GGA-PBE predicts that BiLi5 [#155] has an a of 5.246 Å, a lattice constant c of 14.95 Å, a density of 3.407 g/cm3, an average nearest-neighbour interatomic distance of 2.952 Å and a minimum atomic pair distance r_min of 2.937 Å.
In experiments on KNbO3 (Amm2), the density is 4.59 g/cm³ (298 K). GGA-PBE predicts that rhombohedral perovskite KNbO3 has an a of 5.735 Å, a lattice constant c of 7.059 Å, a density of 4.459 g/cm3, an average nearest-neighbour interatomic distance of 2.071 Å and an average distance between K and its 12 nearest neighbours of 2.875 Å.
GGA-PBEsol predicts that substitutional Zr on the Bi site in a sheet of BiSbSe3 (1 in 7) has an a of 4.068 Å, an out-of-plane distance between the outermost atoms of 6.880 Å, an average of the 6 shortest interatomic distances from the doping site of 2.713 Å and a relative change in area per atom of 0.581 %.
r²SCAN predicts that Se substituting for As (site 4 of 5) in In6PAs5 [Pm] (1 in 10) has an a of 7.500 Å, a lattice constant b of 4.319 Å, a lattice constant c of 10.55 Å, an average of the 4 shortest interatomic distances from the doping site of 2.752 Å and a change in average atomic volume of 1.668 %.
GGA-PBE gives a sheet of HfPtS2Te2 an a of 3.791 Å, a lattice constant b of 6.336 Å, an average nearest-neighbour interatomic distance of 2.548 Å, an out-of-plane distance between the outermost atoms of 3.304 Å and an average distance between S and its 3 nearest neighbours of 2.514 Å.
r²SCAN predicts that HfTiO4 [Pmma] has an a of 3.894 Å, a lattice constant b of 3.881 Å and a lattice constant c of 10.04 Å.
PBE+D3(BJ) gives substitutional P on the S site in 1T-SSeSn (1 in 9) an a of 3.779 Å, a lattice constant c of 5.642 Å, an average of the 3 shortest interatomic distances from the doping site of 2.630 Å and a change in average atomic volume of -2.714 %.
r²SCAN predicts that substitutional Ge on the In site (site 3 of 5) in ordered In2.5Al0.5NSb2 [#6] (20% Ge) has an a of 7.370 Å, a lattice constant b of 4.203 Å, a lattice constant c of 10.04 Å, a mean distance between the dopant and the closest atom of 1.909 Å and a change in average atomic volume of -1.448 %.
GGA-PBEsol predicts that Zr substituting for Al (site 1 of 3) in InAl3O6 [R3] (1 in 12) has an a of 5.039 Å, a lattice constant c of 13.42 Å, an average of the 6 shortest interatomic distances from the doping site of 2.078 Å and a change in average atomic volume of 3.904 %.
GGA-PBEsol gives substitutional C on the N site in ClNSr2 [#166] (under +1% of biaxial strain in the (0001) plane, 1 in 7) an a of 3.892 Å, a lattice constant c of 20.83 Å, an average of the 6 shortest interatomic distances from the doping site of 2.679 Å and a change in average atomic volume of 0.332 %.
PBE+D3(BJ) gives MoS4Ti [#187] an a of 3.218 Å and a lattice constant c of 11.87 Å.
GGA-PBE predicts that Pb3S4SeSn2 [#8] has an a of 7.323 Å, a lattice constant b of 4.238 Å and a lattice constant c of 17.49 Å.